MoF6* → MoF5* + F* on Mo(110) precovered with 23.2 B/nm², slab cell with a surface area of 1.12 nm² by harmonic transition-state theory on RPBE//rev-vdW-DF2 (remark: only an estimate, as no saddle converged) → log10 of the forward rate constant in s⁻¹ at 200 °C 12.7, log10 of the forward rate constant in s⁻¹ at 300 °C 12.8, log10 of the forward rate constant in s⁻¹ at 400 °C 12.8, log10 of the reactive sticking probability at 300 °C -1.2
PtI_ads → Pt_ads + I_ads on the (111) surface of platinum by harmonic transition-state theory on r2SCAN+rVV10//rev-vdW-DF2 (remark: the same calculation in rev-vdW-DF2 missed its lab check on barriers) → log10 of the forward rate constant in s⁻¹ at 200 °C 8.5, log10 of the forward rate constant in s⁻¹ at 300 °C 9.1, log10 of the forward rate constant in s⁻¹ at 400 °C 9.6, lg(k_rev/s⁻¹) at 300 °C, site-normalised, unit coverages 9.3
N2H4* → NH2NH* + H* on Ir(211) precovered with 9.1 NH/nm², slab cell with a surface area of 1.09 nm² by harmonic transition-state theory on RPBE//rev-vdW-DF2 (remark: the layer rearranges into a higher form than its reference, and a lower one may exist) → log10 of the forward rate constant in s⁻¹ at 200 °C 2.8, log10 of the forward rate constant in s⁻¹ at 300 °C 4.7, log10 of the forward rate constant in s⁻¹ at 400 °C 6.1, lg(k_rev/s⁻¹) at 300 °C, site-normalised, unit coverages 7.2
reaction Al(CH3CH(CH2)CH3)(hfac)* → Al(hfac)* + CH3CH(CH2)CH3* on Al/Cu-terminated η2-CuAl(001) (axes b < c < a), hfac: hexafluoroacetylacetonate by harmonic transition-state theory on RPBE//rev-vdW-DF2 → log10 of the forward rate constant in s⁻¹ at 200 °C -7.0, log10 of the forward rate constant in s⁻¹ at 300 °C -3.5, log10 of the forward rate constant in s⁻¹ at 400 °C -1.0, lg(k_rev/s⁻¹) at 300 °C, site-normalised, unit coverages 1.5